Mo2Co5Rh (Amm2, #38) ((010) in-plane biaxial strain of +3%, no out-of-plane cell relaxation) was studied in PET-OMat-S (machine-learned potential), where its strain energy equals 33.37 meV atom⁻¹ and its half-trace of the in-plane stress tensor (compression negative) equals 13.76 GPa.

Within r²SCAN, Rh5Cu2 (Immm, #71) (uniaxial [001] strain of -1.2%) is found to have a strain energy of 1.781 meV atom⁻¹ and a uniaxial normal stress (compression negative) of -3.503 GPa.

Nb4Mn3Fe (Pmmm) (+0.8% biaxial strain in the (010) plane) was studied in PET-OMat-S (machine-learned potential), where its strain energy equals 1.589 meV atom⁻¹ and its half-trace of the in-plane stress tensor (compression negative) equals 2.217 GPa.

rhombohedral aluminium carbide (strained +3.6% in shear between [1-100] and [11-20]) was studied in PET-OMAD-S (machine-learned potential), where its strain energy equals 4.176 meV atom⁻¹ and its σ_shear equals 3.276 GPa.

Within GGA-PBEsol, sodium lanthanum titanate (P4/mmm, #123) (under biaxial strain of +1% in the (100) plane) is found to have a strain energy of 2.598 meV atom⁻¹ and a half-trace of the in-plane stress tensor (compression negative) of 3.825 GPa.

Sn3SeTe2 (P-3m1, #164) (uniaxial [0001] strain of +0.5%) was studied in r²SCAN, where its strain energy equals 0.123 meV atom⁻¹ and its uniaxial normal stress (compression negative) equals 0.260 GPa.

half-Heusler YNiSb (under biaxial strain of -1.6% in the (001) plane) was studied in PET-MAD-S 1.6 (machine-learned potential), where its strain energy equals 7.392 meV atom⁻¹ and its half-trace of the in-plane stress tensor (compression negative) equals -3.659 GPa.

B6As5Sb (Pm, #6) (under biaxial strain of -3% in the (100) plane) was studied in PET-OMat-S (machine-learned potential), where its strain energy equals 26.22 meV atom⁻¹ and its half-trace of the in-plane stress tensor (compression negative) equals -9.968 GPa.

Within MACE-MPA-0 (machine-learned potential), Ti2Rh4Ni2B (I4/mmm, #139) (uniaxial [110] strain of +2%) is found to have a strain energy of 4.003 meV atom⁻¹ and a uniaxial normal stress (compression negative) of 4.937 GPa.

Within GFN1-xTB (tight binding), alpha-Ti (P63/mmc) (+2.25% shear strain between [0001] and [11-20]) is found to have a strain energy of 1.311 meV atom⁻¹ and a σ_shear of 1.037 GPa.

Within PET-MAD-S 1.6 (machine-learned potential), MgCdHg2Se4 (P-1) (+2.4% biaxial strain in the (010) plane) is found to have a strain energy of 3.426 meV atom⁻¹ and a half-trace of the in-plane stress tensor (compression negative) of 0.795 GPa.

Within PET-MAD-S 1.6 (machine-learned potential), Ag2ZnSiO4 (Pc, #7) ((001) in-plane biaxial strain of +1.6%, no out-of-plane cell relaxation) is found to have a strain energy of 4.090 meV atom⁻¹ and a half-trace of the in-plane stress tensor (compression negative) of 3.128 GPa.